Calculated properties

GGA-PBEsol gives Cu2SnSiP4 in C2, monoclinic (remark: doubtful: the average over energy may be far from the value at the Fermi level itself, and can even change the other way) a density of states within about 0.4 eV of the Fermi level of 0.432 states/eV per atom. r²SCAN predicts that TaAu3 in I4/mmm, tetragonal has a bulk modulus of 199 GPa. HSE predicts that Ag2SiSe3 in Cc, monoclinic (at 1.5 GPa) has a theoretical smallest direct gap of 2.267 eV. TPSS gives Hf2ZrSnO8 in P-42m, tetragonal an onset of strong absorption (10 per μm) of 4.302 eV, a reflectance at 589 nm of 16.08 %, a refractive index at 589 nm of 2.339, an extinction coefficient at 589 nm of 0.000, a refractive index at 193 nm of 2.525 and an extinction coefficient at 193 nm of 1.077. HSE gives Ti2Nb4Mo8AlAg in C2/m, monoclinic (+1.6% uniaxial strain along [100]) a density of states within about 0.4 eV of the Fermi level of 0.746 states/eV per atom, an energy relative to the unstrained cell of 2.886 meV/atom and a uniaxial stress, positive in tension of 3.432 GPa. GGA-PBEsol gives Nb2Mo5W5 in P2/c (+0.5% biaxial strain in the (001) plane) a density of states within about 0.4 eV of the Fermi level of 0.498 states/eV per atom, an energy relative to the unstrained cell of 1.287 meV/atom and a mean in-plane stress, positive in tension of 2.654 GPa. HSE predicts that strontium dioxide in Pnma, orthorhombic has a theoretical band gap of 4.45 eV. r²SCAN gives InAl3As2P2 in P3m1, trigonal (-0.5% uniaxial strain along [11-20]) a hole mass (harmonic mean over directions) of 0.343 m_e, an energy relative to the unstrained cell of 0.211 meV/atom and a uniaxial stress, positive in tension of -0.583 GPa.